Calculated properties

hybrid DFT (HSE06) gives β-NaFeO2-type magnesium silicon nitride a minimum vertical separation between the two lowest conduction bands near the CBM (HSE06, up to 5 eV) of 1.07 eV.
DFT (r2SCAN) gives the (001) facet of Bi2MgS4 (space group #12) an ionization potential of 5.62 eV.
TASK gives LiCoSi2O6 (space group #15) a theoretical min. direct gap minus E_g (TASK mGGA) of 0.04 eV.
DFT (r2SCAN) predicts that Mn5Fe3As4 (space group #111) has an E_f of -0.33 eV/atom.
DFT (r2SCAN) gives tantalum metal (space group #10) (NSP calculation) an E_f of 0.06 eV/atom.
DFT (r2SCAN) predicts that Ba5Ru2O9I2 (space group #194) has an E_f of -2.28 eV/atom.
DFT (r2SCAN) gives AcPaC2 (space group R-3m) an E_f of -0.21 eV/atom.
r²SCAN+U+rVV10 predicts that Cr9Si2O15(CH3)2(BO3) (space group #2) has a crystallographic density D_x of 3.62 g/cm³ and a decomposition energy (negative if stable) of 47 meV/atom.